DFT results

We ran r²SCAN on the (43-74) twin boundary in hcp Ru (remark: a lower structure may exist) and found that its shortest Ru-Ru distance is 2.42 Å. When an O atom (bonded to 2 In and 2 Zn; to 3 In and 2 Zn without the defect; 2.79 Å from the defect) at an O vacancy holding one H (charge -1; as H on metal; the missing O was bonded to 3 In and 1 Zn; nearest metals In at 1.7 Å, Zn at 2.0 Å, Zn at 2.2 Å, Zn at 2.7 Å and Zn at 3.0 Å) in amorphous indium zinc oxide with an atomic In:Zn ratio of 1:3 is calculated with HSE06 on r²SCAN geometries (remark: such values missed their lab check; a learned potential made the glass; it may ionize in a larger cell; metals trap two of the electrons, and in HSE06 such forms are almost never as stable as charge +1), the quadrupole coupling C_Q of ¹⁷O is 3.07 MHz. We ran r²SCAN on oxygen vacancy in amorphous indium–gallium–zinc oxide (In:Ga:Zn atomic ratio 1:3:6) (154-atom sample no. 8) (remark: a learned potential made the glass; not checked against measurements; the RPA puts such levels lower in energy) and found that its transition level below conduction band (+2/0, between each charge's most stable site) is -0.32 eV. When Li on Al's site in alpha-Al2O3 (space group R-3c) (with the pure elements as reservoirs) is calculated with HSE (remark: not checked against measurements), the formation energy with Fermi level in mid gap is 2.69 eV, the most stable charge with Fermi level in mid gap is -2 e, the formation energy with Fermi level at valence band top (charge +1) is 7.66 eV, the formation energy with Fermi level at valence band top (charge 0) is 8.30 eV, the formation energy with Fermi level at valence band top (charge -1) is 9.35 eV and the formation energy with Fermi level at valence band top (charge -2) is 10.80 eV. We ran r²SCAN-D4//ωB97X-D3(BJ) on the gas-phase dissociative ionization e⁻ + GeMe3(OSiH3) → GeMe3 + SiH3O⁺ (rearranged) + 2 e⁻ (remark: not checked against measurements) and found that its thermochemical threshold energy at 0 K is 10.97 eV. When the A step (close-packed, with a square microfacet) on the (111) surface of CoSi2 (cobalt disilicide) (fluorite structure, unreconstructed, terrace ending in a whole Si-Co-Si layer, one layer high, from the vicinal (335) surface with terraces 11.9 Å wide, lowest-energy edge termination in PBEsol at midway chemical potentials, whose least coordinated atom is Si with 5 neighbours, with 1 more Si atom per period than the crystal and its terraces would have, for the Si atom with 5 neighbours within 2.76 Å) is calculated with GGA-PBEsol, the outward displacement from the bulk site (normal to the vicinal surface) is -0.19 Å and the mean change in its bond lengths from the bulk is -3.4 %. We ran ωB97M-V//ωB97X-D3(BJ) on the reaction AsH⁺(g) → As(g) + H⁺(g) (remark: not checked against measurements) and found that its dissociation energy at 0 K is 6.80 eV. When Sc at the Σ5 (210)[001] symmetric tilt grain boundary of Rh (fcc) (substituting for Rh, 3.1 solute atoms per nm²) is calculated with r²SCAN, the shortest Sc-Rh distance is 2.83 Å, the Bader charge of the Sc solute is 1.64 e and the expansion normal to the boundary, relative to the clean one is 0.13 Å. We ran r²SCAN on a calcium–fluorine divacancy in fluorite calcium fluoride (charge -1) (remark: such values missed their lab check, which had only other elements) and found that its initial-state F 1s binding-energy shift from the perfect crystal (one atom 2.3 Å from the defect's centre) is -1.01 eV, its initial-state F 1s binding-energy shift from the perfect crystal (mean over 2 atoms 2.4 Å from the defect's centre) is -1.02 eV, its initial-state Ca 2p binding-energy shift from the perfect crystal (mean over 3 atoms 3.1 Å from the defect's centre) is -0.45 eV, its initial-state F 1s binding-energy shift from the perfect crystal (mean over 3 atoms 3.2 Å from the defect's centre) is -1.25 eV, its initial-state F 1s binding-energy shift from the perfect crystal (mean over 3 atoms 3.3 Å from the defect's centre) is -0.13 eV and its initial-state F 1s binding-energy shift from the perfect crystal (one atom 3.8 Å from the defect's centre) is -1.30 eV. When P-doped SnO2 (P42/mnm, 4.17% of Sn sites substituted, 1.1×10²¹ cm⁻³) (periodic array of neutral dopants, at the undoped r2SCAN lattice, no spin-orbit coupling) is calculated with HSE06 on r²SCAN geometries (remark: this method missed its lab check), the rise of the absorption edge (undoped host with as many electrons in rigid bands) is 1.510 eV, the optical effective mass (undoped host with as many electrons in rigid bands) is 0.386 m_e and the unscreened plasma energy (undoped host with as many electrons in rigid bands) is 2.03 eV. We ran HSE on CoYGe2 (space group Cmcm) (r2SCAN structure, axes c < a < b) and found that its ballistic conductance per area (across the (001) plane) is 0.704 ×10¹⁵ S/m², its ballistic conductance per area (across the (100) plane) is 0.592 ×10¹⁵ S/m², its ballistic conductance per area (across the (010) plane) is 0.292 ×10¹⁵ S/m², its ballistic conductance per area (across the (110) plane) is 0.582 ×10¹⁵ S/m², its ballistic conductance per area (across the (101) plane) is 0.647 ×10¹⁵ S/m² and its ballistic conductance per area (across the (011) plane) is 0.687 ×10¹⁵ S/m². When Hf0.5Zr0.5O2 in the tetragonal P42/nmc structure with Al replacing 6.25% of the cations, charge-balanced by vacancies on 1.56% of the O sites (stress-free, one quasi-random Hf15Zr15Al2O63 cell) is calculated with HSE06 on r²SCAN+rVV10 geometries (remark: the same calculation in r2SCAN+rVV10 missed its lab check), the energy relative to the polar Pca21 phase is 16.6 meV per formula unit. We ran transition-state theory on RPBE//r²SCAN+rVV10 on the reaction N-H* + AlMe2Cl → N-AlMeCl* + CH4 (first ligand exchange) on AlN(10-10), outermost Al atoms each bonded to one NH2, outermost N atoms each bonded to one H (0.93 nm² cell) (remark: r2SCAN+rVV10 missed its lab check on barriers) and found that its log10 of the rate of crossing the barrier in s⁻¹ (from the gas at 1 Torr, per free site, 300 °C) is -6.3, its log10 of the rate of crossing the barrier in s⁻¹ (from the gas at 1 Torr, per free site, 400 °C) is -5.5, its log10 of the rate constant of crossing the barrier in s⁻¹ (from the adsorbed state, 100 °C) is -1.0, its log10 of the rate constant of crossing the barrier in s⁻¹ (from the adsorbed state, 200 °C) is 1.9, its log10 of the rate constant of crossing the barrier in s⁻¹ (from the adsorbed state, 300 °C) is 3.8 and its log10 of the rate constant of crossing the barrier in s⁻¹ (from the adsorbed state, 400 °C) is 5.1. When the gas-phase dissociative ionization e⁻ + WOCl4(SMe2) → WOCl4⁺ + Me2S + 2 e⁻ is calculated with B2GP-PLYP-D3(BJ)//ωB97X-D3(BJ) (remark: not checked against measurements), the thermochemical threshold energy at 0 K is 11.19 eV. When a substitutional O atom in C (carbon) (space group Fd-3m) is calculated with DD-RSH-CAM (remark: a charge may not be stable), the transition level above valence band (-1/-2) is 5.32 eV and the transition level below conduction band (-1/-2) is 0.24 eV. When a C atom (bonded to 2 H and 2 C; C-C 1.52 Å; one of 3 alike) of intact adsorbed HexSH on bare W(110) surface (coverage 0.88 per nm²) is calculated with RPBE ΔSCF on r²SCAN+rVV10 geometries (remark: its lab check passed, but had no case like this; at best metastable, as a reacted form is lower), the core-level C 1s binding energy (from the Fermi level, calibrated to one measured line) is 284.73 eV. We ran ωB97X-D3(BJ) on gaseous VCl3(NHMe) (name: trichloro(methylamido)vanadium) and found that its zero-point energy is 1.593 eV. We ran ωB97X-D3(BJ) on gaseous CH3CH2NHCH3 and found that its dipole moment is 1.01 D. We ran r²SCAN on a Fe substitutional on Si in β-silicon nitride (remark: this charge state isn't settled) and found that its distance from the Fe atom to its nearest neighbour, N (charge +1) is 1.74 Å and its displacement of the Fe atom from the lattice site (charge +1) is 0.04 Å. When As on Ge's site in rutile GeO2 (space group P42/mnm) (charge +1) is calculated with HSE, the distance from As to O (the 4 nearest O) is 1.83 Å, the stretching force constant between As and O (the 4 nearest O) is 9.1 eV/Å², the distance from As to O (the 5th to 6th nearest O) is 1.86 Å and the stretching force constant between As and O (the 5th to 6th nearest O) is 5.3 eV/Å². When wurtzite AlN with Mg on 8.33% of the cation sites and Zr on 8.33% of the cation sites ((0001) film at 0% biaxial strain, one quasi-random Al40Mg4Zr4N48 cell) is calculated with r²SCAN+rVV10 (remark: this method missed its lab check), the electromechanical coupling kt² is 10.9 %. We ran GGA-PBEsol on interstitial H in a stack of amorphous Al2O3 between W(110) electrodes with 6.2 more O per nm² (3.8 Å inside the electrode from interface 1, 8.8×10¹³ per cm²) (remark: one site in one model) and found that its Bader charge of the H atom is -0.52 e. When lone Zn atom on a substrate-free pristine 1T-TiS2 single layer (where it lands) is calculated with r²SCAN+rVV10, the Bader charge of Zn is 0.97 e and the shortest Zn-S distance is 2.21 Å. When molecular O2 trapped interstitially in an amorphous In/Ga/Zn oxide, In:Ga:Zn = 5:1:3 (mean over sites beside voids) is calculated with HSE06 (relaxed in HSE06) (remark: a learned potential made the glass; not checked against measurements, and a related check on crystals missed; the sites that gave a value needn't be typical), the effective correlation energy U is 0.41 eV. We ran rev-vdW-DF2 on the conversion of adsorbed MoO2F2 and adsorbed boron into adsorbed MoO2F and adsorbed BF on Mo(110) (remark: this method puts whole depositions too far uphill) and found that its reaction energy (each species adsorbed separately) is -0.64 eV. When the gas-phase dissociative ionization e⁻ + OEt → C2H5 + O⁺ + 2 e⁻ (parent molecule: ethoxyl radical) is calculated with ωB97M-V//ωB97X-D3(BJ) (remark: not checked against measurements; unsure, as CCSD(T) disagrees; a structure keeps a stray imaginary mode), the thermochemical threshold energy at 0 K is 17.82 eV. We ran transition-state theory with Eckart tunneling on PW6B95-D3(BJ)//ωB97X-D3(BJ) on the gas-phase ligand-exchange reaction IrCl3 + Zn(C2H5)2 → Ir(C2H5)Cl2 + Zn(C2H5)Cl (remark: not checked against measurements; overstated, as the saddle lies below the reactants; strong spin-orbit coupling is left out) and found that its log10 of the rate constant in cm³ molecule⁻¹ s⁻¹ (100 °C, high-pressure limit) is -9.6, its log10 of the rate constant in cm³ molecule⁻¹ s⁻¹ (200 °C, high-pressure limit) is -9.9, its log10 of the rate constant in cm³ molecule⁻¹ s⁻¹ (300 °C, high-pressure limit) is -10.7 and its log10 of the rate constant in cm³ molecule⁻¹ s⁻¹ (400 °C, high-pressure limit) is -11.4. When the removal of one surface atom as AlCl(g) on Al(110) slab, initially bare, with Cl surface coverage of 6.7 atoms per square nanometre (0.90 nm² cell) is calculated with r²SCAN+rVV10 (remark: not checked against measurements; an upper bound), the removal energy (at the easiest site found, with any ligands taken from the surface) is 2.55 eV. We ran ωB97M-V//r²SCAN+rVV10 on the reaction O-H* + Hf(NMe2)4 → O-Hf(NMe2)3* + HNMe2 (Hf(NMe2)4 = tetrakis(dimethylamido)hafnium) at a full inhibitor layer of bis(dimethylamino)dimethylsilane (bound by SiMe2(NMe2)2 + H* → SiC4H12N* + C2H7N; 2.1 per nm²), less one molecule per cell, on amorphous SiO2 with 4.1 OH per 100 Å² of surface (1.45 nm² cell) (remark: not checked against measurements; from a constrained structure, not a true saddle; one patch of a glass that a learned potential made; the reference layer relaxed to a lower form; the slab has a lower form) and found that its transition-state energy (relative to the separated reactants) is -0.73 eV and its activation barrier (from the adsorbed state) is 0.15 eV. When wurtzite-structure GaN with 50% of its cation sites occupied by Gd (stress-free, one quasi-random Ga24Gd24N48 cell) is calculated with r²SCAN+rVV10 (remark: not checked against measurements), the electromechanical coupling kt² is 15.5 %. We ran r²SCAN on an O atom (bonded to 2 In and 1 Zn; 2.64 Å from the defect) at interstitial H (charge +1; as a hydroxyl; nearest metals Zn at 2.2 Å, Ga at 2.4 Å, In at 2.7 Å, Ga at 2.8 Å and In at 2.9 Å) in InGaZnO4 (amorphous) (remark: not checked against measurements; a learned potential made the glass; without the cell's charged background, about 0.2 eV higher per unit of positive charge; with the core hole its sign may differ) and found that its initial-state O 1s binding-energy shift (relative to its element's mean in the defect-free film) is -0.36 eV and its initial-state O 1s binding-energy shift (relative to the same atom without the defect) is 0.04 eV. We ran rev-vdW-DF2 on Ti(CH3)Cl/C49-TiSi2(021) (Si-terminated, a < c < b) (remark: this method missed its lab check) and found that its formation energy (against Ti(s), CH4(g), HCl(g) and H2(g)) is -2.12 eV.